Task: estimate the LAK on r²SCAN geometries result for α-Ga2O3 (R-3c) with Ti on 3.12% of the Ga sites (1.3×10²¹ cm⁻³) (periodic array of neutral dopants, at the undoped r2SCAN lattice, site symmetry 1, no spin-orbit coupling) (remark: not checked against measurements; another form is close in energy, and other methods may prefer it).
Answer: band center of the lowest minority-spin Ti d-derived CB state above the valence-band maximum 5.55 eV, onset of the lowest minority-spin Ti d-derived states in the conduction band above the VBM 5.43 eV, top of the lowest titanium d level, minority spin, in the conduction band, above the valence band edge 5.65 eV, filling of the lowest minority-spin Ti d level in the conduction band 0.0 % and share on Ti of the lowest minority-spin Ti d level in the conduction band 79 %